DFT results

TiNiAl (P6₃/mmc, #194) was studied in r2SCAN meta-GGA, where its electronic density of states near the Fermi level (within about 0.2 eV) equals 0.757 states/eV per atom.
MgZnAl (I4mm, #107) was studied in r2SCAN meta-GGA, where its electronic density of states near the Fermi level (within about 0.2 eV) equals 0.294 states/eV per atom, its avg. Fermi velocity vF equals 12.41 10⁵ m/s, its directionally averaged bare plasma frequency equals 9.051 eV, its ħω_p,ab equals 9.202 eV, its unscreened plasma frequency along c equals 8.741 eV and its ρ × λ (directional average) equals 8.278 10⁻¹⁶ Ω m².
Within DFT (PBEsol), LaIrCo2 (C2/m) (remark: doubtful: it relaxed to a cell whose proportions differ from the given one's by over 8%) is found to have an electronic density of states near the Fermi level (within about 0.2 eV) of 1.009 states/eV per atom, an avg. Fermi velocity vF of 2.290 10⁵ m/s, a spin polarization near the Fermi level of -67.27 %, a G_Hill of 49.52 GPa, a modulus of elasticity (Hill average) of 131.7 GPa and a single-crystal elastic constant C11 of 311.9 GPa.
L12 CrPd₃ was studied in HSEsol (remark: not the ground state), where its electronic density of states near the Fermi level (within about 0.2 eV) equals 0.921 states/eV per atom, its spin polarization near the Fermi level equals 63.92 % and its largest single-site spin moment (m_max) equals 3.702 μB.
Within HISS, Hf₃Al₂B₄ (R32, #155) (+1.6% uniaxial strain along [1-100]) is found to have an electronic density of states near the Fermi level (within about 0.2 eV) of 0.106 states/eV per atom, a strain energy Es of 3.186 meV per atom and a uniaxial stress σ (positive in tension) of 5.279 GPa.
Ag₄Al (Immm, #71) (at 5 GPa) was studied in r2SCAN meta-GGA, where its electronic density of states near the Fermi level (within about 0.2 eV) equals 0.225 states/eV per atom.
Within DFT (PBEsol), Nb6InSn (Pm-3) (-1% uniaxial strain along [001]) is found to have an electronic density of states near the Fermi level (within about 0.2 eV) of 1.465 states/eV per atom, a strain energy Es of 1.057 meV per atom and a uniaxial stress σ (positive in tension) of -1.872 GPa.
Sc₂TiGa (P4/mmm, #123) was studied in optB86b-vdW, where its electronic density of states near the Fermi level (within about 0.2 eV) equals 0.974 states/eV per atom and its avg. Fermi velocity vF equals 2.829 10⁵ m/s.
Within DFT-LDA, Sc₂AlO (P6₃/mmc, #194) is found to have an electronic density of states near the Fermi level (within about 0.2 eV) of 0.339 states/eV per atom.
Within r2SCAN+SOC, RuPt₄ (I4/m, #87) is found to have an electronic density of states near the Fermi level (within about 0.2 eV) of 1.270 states/eV per atom.
Within MS-B86bl, Ti₂NbBi (P4/mmm, #123) is found to have an electronic density of states near the Fermi level (within about 0.2 eV) of 0.801 states/eV per atom and an avg. Fermi velocity vF of 3.239 10⁵ m/s.
Within HSE06 hybrid DFT, HfV₃CN₃ (Amm2, #38) is found to have an electronic density of states near the Fermi level (within about 0.2 eV) of 0.343 states/eV per atom.
Within HSE06 hybrid DFT, Nb3Rh (Pm-3n) (-1% biaxial strain in the (111) plane) is found to have an electronic density of states near the Fermi level (within about 0.2 eV) of 0.393 states/eV per atom, a strain energy Es of 3.390 meV per atom and an average in-plane stress (tensile positive) of -3.331 GPa.
Within DFT (PBEsol), NbPtAl₂ (P4/mmm, #123) (-0.75% uniaxial strain along [001]) is found to have an electronic density of states near the Fermi level (within about 0.2 eV) of 0.440 states/eV per atom, an avg. Fermi velocity vF of 4.433 10⁵ m/s, a strain energy Es of 0.123 meV per atom and a uniaxial stress σ (positive in tension) of -0.428 GPa.
Lu₃Zr (Pm-3m, #221) (on the lattice of Sc3Zr) was studied in r2SCAN meta-GGA, where its electronic density of states near the Fermi level (within about 0.2 eV) equals 1.144 states/eV per atom, its avg. Fermi velocity vF equals 2.941 10⁵ m/s, its directionally averaged bare plasma frequency equals 3.478 eV and its ρ × λ (directional average) equals 13.46 10⁻¹⁶ Ω m².
Within DFT (PBEsol), Au₂SiSb (R3m, #160) is found to have an electronic density of states near the Fermi level (within about 0.2 eV) of 0.451 states/eV per atom, an avg. Fermi velocity vF of 8.565 10⁵ m/s, a G_Hill of 13.26 GPa, a modulus of elasticity (Hill average) of 38.14 GPa, a single-crystal elastic constant C11 of 111.5 GPa and a single-crystal elastic constant C12 of 93.28 GPa.
Within r2SCAN meta-GGA, SrCaNi₂Zn (Imm2, #44) (on the lattice of SrCaPd2Zn) is found to have an electronic density of states near the Fermi level (within about 0.2 eV) of 0.560 states/eV per atom.
palladium trifluoride (R-3c, #167) was studied in HSE06 hybrid DFT (remark: doubtful: it relaxed to a cell whose proportions differ from the given one's by over 8%), where its electronic density of states near the Fermi level (within about 0.2 eV) equals 0.311 states/eV per atom.
Within DFT (PBEsol), TaNb₂VN₄ (P3m1, #156) is found to have an electronic density of states near the Fermi level (within about 0.2 eV) of 0.133 states/eV per atom, a G_Hill of 235.7 GPa, a modulus of elasticity (Hill average) of 575.2 GPa, a single-crystal elastic constant C11 of 616.7 GPa, a single-crystal elastic constant C12 of 213.3 GPa and a single-crystal elastic constant C13 of 150.6 GPa.
Au₂Ag (I4/mmm, #139) (on the lattice of Au2In) was studied in HSE06 hybrid DFT, where its electronic density of states near the Fermi level (within about 0.2 eV) equals 0.223 states/eV per atom and its avg. Fermi velocity vF equals 14.20 10⁵ m/s.
LaCo₂Ge₂ (I4/mmm, #139) was studied in WC, where its electronic density of states near the Fermi level (within about 0.2 eV) equals 0.908 states/eV per atom.
CsRhF₆ (R-3, #148) was studied in DFT (PBEsol), where its electronic density of states near the Fermi level (within about 0.2 eV) equals 0.942 states/eV per atom, its spin polarization near the Fermi level equals -100 %, its G_Hill equals 5.26 GPa, its modulus of elasticity (Hill average) equals 13.37 GPa, its single-crystal elastic constant C11 equals 18.30 GPa and its single-crystal elastic constant C12 equals 4.39 GPa.
Within DFT (PBEsol), Hf₃Sn (P6₃/mmc, #194) is found to have an electronic density of states near the Fermi level (within about 0.2 eV) of 0.736 states/eV per atom.
Within HSE06 hybrid DFT, B2 PdCu (Pm-3m) is found to have an electronic density of states near the Fermi level (within about 0.2 eV) of 0.209 states/eV per atom and an avg. Fermi velocity vF of 9.686 10⁵ m/s.
MgCu₅ (P6/mmm, #191) was studied in r2SCAN+rVV10, where its electronic density of states near the Fermi level (within about 0.2 eV) equals 0.316 states/eV per atom.
Within DFT-LDA, Zr₃WIn₂C₂ (P3m1, #156) is found to have an electronic density of states near the Fermi level (within about 0.2 eV) of 0.358 states/eV per atom.
YGa (Cmcm, #63) was studied in r2SCAN+D3(BJ)-ATM, where its electronic density of states near the Fermi level (within about 0.2 eV) equals 0.740 states/eV per atom and its avg. Fermi velocity vF equals 3.100 10⁵ m/s.
Ta2Ga (I4/mmm) was studied in rSCAN, where its electronic density of states near the Fermi level (within about 0.2 eV) equals 0.767 states/eV per atom and its avg. Fermi velocity vF equals 3.243 10⁵ m/s.
TaNbRu₄Ni₂ (I4/mmm, #139) was studied in HSE06 hybrid DFT, where its electronic density of states near the Fermi level (within about 0.2 eV) equals 0.527 states/eV per atom.
Within vdW-DF-C09, rock-salt InP (Fm-3m) is found to have an electronic density of states near the Fermi level (within about 0.2 eV) of 0.560 states/eV per atom and an avg. Fermi velocity vF of 7.395 10⁵ m/s.
Within r2SCAN meta-GGA, Ta2NbRu (Fm-3m) is found to have an electronic density of states near the Fermi level (within about 0.2 eV) of 0.610 states/eV per atom, an avg. Fermi velocity vF of 4.873 10⁵ m/s, a G_Hill of 92.82 GPa, a modulus of elasticity (Hill average) of 245.9 GPa, a single-crystal elastic constant C11 of 400.5 GPa and a single-crystal elastic constant C12 of 150.1 GPa.
Ir₅Ru₃ (P4/mmm, #123) was studied in BEEF-vdW (remark: doubtful), where its electronic density of states near the Fermi level (within about 0.2 eV) equals 0.976 states/eV per atom.